Computed values

The band of the N-C stretch of CH2 bonded to C and N (mixed with the rock of CH3 bonded to N; rock of CH3 bonded to C; the 2nd highest in wavenumber of 3 such; 2 modes per cell) at the reacting site after the step Hf(NEtMe)4 → Hf(NEtMe)3* + NEtMe* on bare β-Si3N4(0001) (1.5 nm² cell) was studied in rev-vdW-DF2 (remark: the product may have lower forms), where its ⟨d⟩ of the stretching bonds equals 1.475 Å.

The band of the antisymmetric Si-O stretch of O bonded to two Si (the higher in wavenumber of 2 such; one mode per cell) on trimethylsilylated α-cristobalite SiO$_2$(101) (2.4 OSiMe3/nm², 2.4 OH/nm²) (1.6 nm² supercell) was studied in DFT (PBEsol) (remark: one of several forms of this termination), where its ⟨d⟩ of the stretching bonds equals 1.632 Å.

Within r²SCAN+rVV10, the band of the symmetric C-H stretch of CH3 bonded to Si (3 modes per cell) at the reacting site after the step Si-H* + SiMe3(NMe2) → Si-SiMe3* + HNMe2 on dimerized Si(100) slab (2×1 reconstruction, one terminal H per dimer atom) (1.2 nm² supercell) (remark: the product may have lower forms) is found to have a ⟨d⟩ of the stretching bonds of 1.094 Å and a bond-projected interatomic force constant in Cartesian coordinates of 30.0 eV/Å².

Within r²SCAN+rVV10, the band of the O-H stretch of OH bonded to two Al and Hf (one mode per cell) at the reacting site after the step O-H* + Hf(OMe)4 → O-Hf(OMe)3* + MeOH on hydroxylated (0001) surface of α-Al$_2$O$_3$ at a bridging OH coverage of 15.3 nm⁻² (1.4 nm² supercell) (remark: the product may have lower forms) is found to have a ⟨d⟩ of the stretching bonds of 0.968 Å and a bond-projected interatomic force constant in Cartesian coordinates of 46.0 eV/Å².

Within rev-vdW-DF2, the band of the Ge-O stretch of O bonded to Ge and Hf (mixed with the Hf-O stretch of O bonded to Ge and Hf; the higher in wavenumber of 2 such; one mode per cell) at the reacting site after the step O-H* + Hf(NMe2)4 → O-Hf(NMe2)3* + HNMe2 on Ge(100)-(2×1), with one OH and one H on each dimer, and every OH on the same side of the row (1.3 nm² cell) (remark: the product may have lower forms) is found to have a ⟨d⟩ of the stretching bonds of 1.786 Å.

Within r²SCAN+rVV10, the band of the Ru-N stretch of NH2 bonded to N and Ru (mixed with the skeletal bend at NH bonded to N and two Ru; one mode per cell) at the reacting site after the step N2H4 → NHNH2* + H* (N2H4 dissociates at a bond to H) on pristine Ru(0001) slab (1.0 nm² supercell) (remark: the product may have lower forms) is found to have a ⟨d⟩ of the stretching bonds of 2.174 Å, a bond-projected interatomic force constant in Cartesian coordinates of 5.2 eV/Å² and a proportion of the band due to the named motion of 49 %.

Within DFT (PBEsol), the band of the Ti-F stretch of F bonded to Ti (6 modes per cell) on fluorinated anatase TiO2(001), with 4.7 terminal F per nm² (1.3 nm² supercell) (remark: the real surface's full reconstruction is left out) is found to have a ⟨d⟩ of the stretching bonds of 1.741 Å.

Within DFT (PBEsol), the band of the O-H stretch of OH bonded to two Hf (the higher in wavenumber of 2 such; one mode per cell) at the reacting site after the step O-HfCl3* + H2O → O-HfCl2(OH)* + HCl (earlier: HfCl4 binds at O-H and loses Cl as HCl) on hydroxylated ($\bar{1}$11) surface of monoclinic HfO$_2$ with 2.3 terminal OH/nm² and 2.3 bridging OH/nm² (1.3 nm² supercell) (remark: the product may have lower forms) is found to have a ⟨d⟩ of the stretching bonds of 0.975 Å.